Computed values

1. SnSi5 [P3m1]: mBEEF me* 0.30 mₑ
2. NaAcSeTe [R3m]: BEEF-vdW me* 0.53 mₑ
3. YSi2TaSe8 [I-4m2]: r²SCAN+D3(BJ) me* 0.23 mₑ
4. Ba2GaO3Cl [P4/nmm]: AM05 me* 0.36 mₑ
5. BaSiTe3 [C2/m]: DFT (LDA) (remark: doubtful) me* 0.74 mₑ
6. Pb2Hg4Se3S3 [P1]: hybrid DFT (HSE06) (remark: doubtful: it relaxed to a cell whose proportions differ from the given one's by over 8%) me* 0.82 mₑ
7. SrRuHgH6 [R3m]: WC (remark: doubtful) me* 1.96 mₑ
8. AsB3O6 [C2]: mTASK me* 1.40 mₑ
9. B4P2AsSb [Amm2]: DFT-PBEsol (remark: doubtful) me* 0.32 mₑ
10. SrMgO2 [P3121]: PBEsol+D3 me* 0.37 mₑ
11. gallium vanadate [C2/m]: DFT (r2SCAN) (remark: doubtful) me* 1.93 mₑ
12. Pb2SnSSe2 [Imm2]: DFT (r2SCAN) (remark: doubtful: the gap is so narrow that the bands may be inverted) me* 0.11 mₑ
13. lithium hexafluorobismuthate [P312]: MVS me* 1.10 mₑ
14. Cs3Au2Cl2Br3 [I4/mmm]: DFT-PBEsol me* 0.31 mₑ
15. Cd4MgSeTe4 [R3m]: DFT (r2SCAN) me* 0.13 mₑ
16. BeGa2Te3Se [P1]: PBEsol+D3 me* 0.23 mₑ
17. NaCu2PSe2S2 [Fmm2]: DFT-PBEsol me* 0.20 mₑ
18. NaCa2BiO [P4/mmm]: mBJ me* 0.23 mₑ
19. SnGeSe4 [P-42c]: DFT-PBEsol me* 0.11 mₑ
20. Li3PSe4 [P-43m]: DFT (r2SCAN) me* 0.72 mₑ
21. La3ScSe4O4 [C2]: DFT (r2SCAN) (remark: doubtful) me* 0.50 mₑ
22. CoCr2SnO6 [R3]: HISS me* 1.51 mₑ
23. SrCaMgAsSb [Cmc2_1]: DFT-PBEsol me* 0.28 mₑ
24. CdHgZn2S4 [R3m]: r²SCAN+D3(BJ)-ATM me* 0.14 mₑ
25. BaSr3Bi2O [Immm]: HSE12+SOC me* 0.22 mₑ
26. BaPbSe2 [R-3m]: DFT (LDA) me* 0.22 mₑ
27. RbAsS2 [Cc]: SCAN+rVV10 me* 1.43 mₑ
28. ZnHfO3 [R-3]: LDA (VWN) me* 0.40 mₑ
29. LaNbS4 [P2/c]: r²SCAN+D3(BJ) me* 1.19 mₑ
30. Sr2CaSnTe4 [P2/m]: DFT-PBEsol (remark: doubtful) me* 0.37 mₑ
31. LaAlPAs [Cm]: DFT (r2SCAN) me* 0.39 mₑ
32. Al5AsSb4 [R3m]: DFT (LDA) me* 0.13 mₑ